Crystal	Symmetry	Case	Theory	Remark	Result	measured
zinc-blende InP	F-43m	Fe on In's site, in its lowest form at each charge	DFT-r2SCAN	-	transition level above valence band (0/-1) 0.71 eV; pressure coefficient of the transition level's height above the valence band (0/-1) -2 meV/GPa; pressure coefficient of the transition level's depth below the conduction band (0/-1) 88 meV/GPa	InP (F-43m): defect level above the valence band = 0.7 eV (for Fe, single acceptor (0/-))
a-Ga-Zn-O (cation ratio Ga:Zn = 1:5)	-	Zn atom (bonded to 5 O; 3.39 Å from the defect) at interstitial H (charge -1; as H on metal; nearest metals Zn at 1.6 Å, Zn at 1.8 Å, Zn at 3.0 Å, Zn at 3.0 Å and Zn at 3.2 Å)	LAK on r2SCAN geometries	such values missed their lab check; a learned potential made the glass; usually not the lowest form at this charge	quadrupole coupling C_Q of ⁶⁷Zn 18.3 MHz	-